First-principles data

| Compound | Symmetry | Method | Result |
|---|---|---|---|
| monoclinic Y2W2C3 | C2/m | r2SCAN | average interband ε₂ between 800 and 2500 nm 25 |
| orthorhombic InSe2 | Cmcm | r2SCAN | mean Bader charge on indium atoms 1.23 e; mean Bader charge on selenium atoms -0.61 e |
| monoclinic Eu2Nb2O7 | C2/m | r2SCAN shifted to the HSE06 gap | refractive index (589 nm, 20° from c) 0.05; refractive index along the b axis at 589 nm 0.89; n(589 nm) at 32° from the a axis 1.45 |
| tetragonal MoRhPd | I4mm | r2SCAN | spectral width of the indefinite-permittivity range 0.00 eV; average interband ε₂ between 800 and 2500 nm 73 |
| monoclinic Sr2LaMoO6 | P2_1/c | r2SCAN+U | La quadrupolar coupling magnitude 44.0 MHz; highest ν_NQR(La) 9.12 MHz; principal component of the electric field gradient at the molybdenum site 7.47 ×10²¹ V/m²; (Vxx − Vyy)/Vzz at the Mo site 0.48; Mo quadrupolar coupling magnitude 3.97 MHz; highest ν_NQR(Mo) 1.14 MHz |
| TlRh(SO4)2 | C2/m | r2SCAN | Tl 6s orbital occupancy per atom 2.0; mean energy of the filled thallium 6s states measured from the valence band edge -2.82 eV; Tl 6p orbital occupancy per atom 0.4; mean energy of the filled thallium 6p states measured from the valence band edge -4.85 eV; Rh 4d orbital occupancy per atom 7.3; mean energy of the filled rhodium 4d states measured from the valence band edge -2.19 eV |
| monoclinic Ti3CrB4 | Pm | r2SCAN | Ti 3d projected DOS at the Fermi level (states/eV per Ti atom) 0.59; Cr 3d projected DOS at the Fermi level (states/eV per Cr atom) 0.88; B 2p projected DOS at the Fermi level (states/eV per B atom) 0.063 |
| triclinic RaLaCoIrO6 | P1 | HSE06 | calculated Eg^dir 1.25 eV |
| orthorhombic Ag3Zn4In | Pmma | r2SCAN | atomic volume 16 Å^3/atom |
| orthorhombic NaTl2SbS4 | Pmn2_1 | r2SCAN+rVV10 | S 3p orbital occupancy per atom 4.7; mean energy of the filled sulfur 3p states measured from the valence band edge -2.05 eV |
| rhombohedral CsNa2PuI6 | R3 | r2SCAN+rVV10 shifted to the HSE06 gap | photon energy hν at the 1 per micron onset of direct absorption 3.39 eV; calculated absorption edge offset above Eg 0.56 eV; photon energy hν at the 10 per micron onset of direct absorption 5.22 eV; α_direct at λ = 589 nm 0.00 per μm; maximum theoretical PV efficiency for a 0.5-micrometer-thick absorber (direct absorption only) 1.9 % |
| tetragonal RaZnCm2S5 | I4/mcm | r2SCAN | highest spin moment in any atom-centred sphere 6.70 μ_B; splitting between spin-up and spin-down bands averaged over the top 1 eV of filled states 0.033 eV; mean spin splitting ⟨ΔEs⟩ of the empty bands (lowest 1 eV) 0.020 eV; E(best non-AM order) − E(best AM order) 0.0 meV per magnetic atom |
| NaBaGaS3 | Pnma | r2SCAN | principal component of the electric field gradient at the barium site -6.33 ×10²¹ V/m²; (Vxx − Vyy)/Vzz at the Ba site 0.80; Ba quadrupolar coupling magnitude 36.1 MHz; highest ν_NQR(Ba) 19.9 MHz |
| tetragonal La2Au3ZnAl4 | P-4m2 | r2SCAN | La 5d projected DOS at the Fermi level (states/eV per La atom) 0.91; La 4f projected DOS at the Fermi level (states/eV per La atom) 0.088; Au 5d projected DOS at the Fermi level (states/eV per Au atom) 0.088; Zn 3d projected DOS at the Fermi level (states/eV per Zn atom) 0.012; Al 3p projected DOS at the Fermi level (states/eV per Al atom) 0.39 |
| cubic Ru2AlSn | Fm-3m | r2SCAN | interband contribution to ε2 at 3 eV 11; interband contribution to ε2 at 5 eV 4.9 |
| tetragonal TiPt4Zn2Ga | P4/mmm | r2SCAN | ΔHf -0.7 eV/atom |
| rhombohedral Mg2ZnWO6 | R3 | r2SCAN | shear modulus G 81.5 GPa; Young's modulus 207 GPa; negative ratio of transverse to axial strain 0.27; density 6.15 g/cc; bulk modulus (K) 149 GPa; elastic anisotropy (universal index) 0.17 |
| GaRhF6 | C2/m | r2SCAN+rVV10 | distance to the convex hull 87 meV per atom; cohesive energy Ec 4.07 eV/atom; density 5.04 g/cc |
| monoclinic Ca2LaAgSe4 | P2/m | r2SCAN+rVV10 | shear modulus G 27.6 GPa; Young's modulus 71.4 GPa; negative ratio of transverse to axial strain 0.29; density 5.11 g/cc; bulk modulus (K) 56.9 GPa; elastic anisotropy (universal index) 0.36 |
| tetragonal Ca2CoAuN | P4/mmm | r2SCAN | reflectance at 450 nm 42 %; reflectance at 550 nm 45 %; reflectance at 633 nm 46 %; reflectance at 650 nm 45 % |
| Cs2NaAmBr6 | Fm-3m | r2SCAN+rVV10 | mean Cs Bader volume 41.8 Å3; mean Na Bader volume 8.8 Å3; mean Am Bader volume 20.1 Å3; mean Br Bader volume 41.7 Å3 |
| K2Cr2PuS6 | C2/m | r2SCAN | Cr quadrupolar coupling magnitude 1.50 MHz; highest ν_NQR(Cr) 0.754 MHz |
| hexagonal RbSc2InS4 | P-6m2 | r2SCAN + SOC | band gap Eg including spin-orbit coupling (r2SCAN) 1.38 eV |
| tetragonal Fr3NbF8 | I-42m | r2SCAN + SOC | spin-splitting energy ΔE (VB) 0.00 meV; spin-orbit-induced spin splitting in the conduction band 0.00 meV |